Simulation summary

(2×1) Si(001) with H termination everywhere else, band of the antisymmetric Si-H stretch of SiH3 bonded to Si (2 modes per cell) at the reacting site after the step SiH3Cl(g) → SiH3* + Cl* (at the two atoms of one dimer (bare Si and bare Si)), lateral cell size 2.4 nm² by r2SCAN+rVV10 (remark: the product may have lower forms) -> harmonic wavenumber of the lowest mode in the band 2212 cm-1, ω_harm (highest mode of the band) 2218 cm-1
SiO2(101) (α-cristobalite, 4.9 single silanols/nm²), band of the Si-O stretch of OH bonded to Si (mixed with the motion of the slab's own bonds; 2 modes per cell) at the reacting site before the step O-HfCl3* + tBuOH → O-HfCl2(OtBu)* + HCl (earlier: HfCl4 binds at O-H and loses Cl as HCl), lateral cell size 1.6 nm² by r2SCAN+rVV10 (remark: such values missed their lab check in r2SCAN+rVV10) -> harmonic wavenumber of the lowest mode in the band 967 cm-1, ω_harm (highest mode of the band) 988 cm-1, harmonic frequency ω seen with the IR field perpendicular to the surface plane 973 cm-1, band position (harmonic, electric vector parallel to the surface) 983 cm-1